Computed values

We ran transition-state theory on r²SCAN+rVV10 on dicarbonyl(methylcyclopentadienyl)(nitrosyl)molybdenum adsorbed on a full inhibitor layer of acetylacetone (enol) (bound by Hacac → C5H7O2* + ½ H2; 2.7 per nm²), less one molecule per cell, on clean W(110) surface (1.48 nm² supercell, gas pressure 10 Pa) (remark: not checked against measurements; the adsorbed molecule has taken so much charge that it has all but reacted; with estimated vibrations) and found that its log10(equilibrium coverage) of the molecularly adsorbed species at 250 °C, as a fraction of sites and with reactions neglected is 0.0.
When MoCl5 adsorbed on a full inhibitor layer of thiophene (bound by thiophene → C4H4S*; 2.6 per nm²), less one molecule per cell, on bare Mo(110) (1.54 nm² cell, gas at 10 Pa) is calculated with transition-state theory on optB88-vdW//r²SCAN+rVV10 (remark: not checked against measurements; with estimated vibrations), the log10(equilibrium coverage) of the molecularly adsorbed species at 400 °C, as a fraction of sites and with reactions neglected is 0.0.
We ran transition-state theory on rev-vdW-DF2//r²SCAN+rVV10 on HfCl4 adsorbed on a full inhibitor layer of trimethoxy(propyl)silane (bound by Si(nPr)(OMe)3 + H* → SiC5H13O2* + CH4O; 2.5 per nm²) on amorphous HfO2 with 6.7 OH per 100 Å² of surface (1.19 nm² supercell, gas pressure 10 Pa) (remark: not checked against measurements; it binds more strongly between the inhibitors; one patch of a glass that a learned potential made; rates may be too high at low temperature; with estimated vibrations) and found that its log10(equilibrium coverage) of the molecularly adsorbed species at 250 °C, as a fraction of sites and with reactions neglected is -5.9.
When tricarbonyl(trimethylenemethane)ruthenium adsorbed on a full inhibitor layer of ethanol (bound by EtOH → C2H5O* + ½ H2; 4.7 per nm²), less one molecule per cell, on clean Cu(111) surface (1.48 nm² supercell, gas pressure 10 Pa) is calculated with transition-state theory on r²SCAN+rVV10 (remark: not checked against measurements; the inhibitors move aside, over an unknown barrier; with estimated vibrations), the log10(equilibrium coverage) of the molecularly adsorbed species at 250 °C, as a fraction of sites and with reactions neglected is -8.6.
When RuO4 adsorbed on a full inhibitor layer of methanesulfonic acid (bound by MeSO3H + NH2* → CH3SO3* + NH3; 3.4 per nm²) on a-Si3N4 slab terminated by NH2 (4.3 nm⁻²) and NH (4.3 nm⁻²) (1.16 nm² supercell, gas pressure 10 Pa) is calculated with transition-state theory on r²SCAN+rVV10 (remark: not checked against measurements; one patch of a glass that a learned potential made; the slab has a lower form; with estimated vibrations), the log10(equilibrium coverage) of the molecularly adsorbed species at 250 °C, as a fraction of sites and with reactions neglected is -6.1.
When H2 adsorbed on a full inhibitor layer of HCOOH (bound by HCOOH + OH* → CHO2* + H2O; 1.4 per nm²) on methylated amorphous SiO2 as a model for SiOCH, with 2.8 Si–CH3 nm⁻² and 1.4 OH nm⁻² (1.45 nm² supercell, gas pressure 10 Pa) is calculated with transition-state theory on rev-vdW-DF2//r²SCAN+rVV10 (remark: r2SCAN+rVV10 missed its lab check on layers' densities and losses; one patch of a glass that a learned potential made; the slab may have a lower form), the log10(equilibrium coverage) of the molecularly adsorbed species at 250 °C, as a fraction of sites and with reactions neglected is -6.9.
When bis(cyclopentadienyl)ruthenium adsorbed on a full inhibitor layer of (dimethylamino)trimethylsilane (bound by SiMe3(NMe2) → SiC5H14N* + ½ H2; 1.9 per nm²) on bare Ru(0001) (1.57 nm² cell, gas at 10 Pa) is calculated with transition-state theory on optB88-vdW//r²SCAN+rVV10 (remark: not checked against measurements; with estimated vibrations), the log10(equilibrium coverage) of the molecularly adsorbed species at 250 °C, as a fraction of sites and with reactions neglected is -6.8.
We ran transition-state theory on ωB97M-V//r²SCAN+rVV10 on bis(cyclopentadienyl)dimethylhafnium adsorbed on AlN(0001) with a mixed 3:1 NH2:NH3 termination, one group on every top Al atom (1.00 nm² supercell, gas pressure 10 Pa) (remark: not checked against measurements; the polar slab has an unscreened field) and found that its log10(equilibrium coverage) of the molecularly adsorbed species at 250 °C, as a fraction of sites and with reactions neglected is -6.5.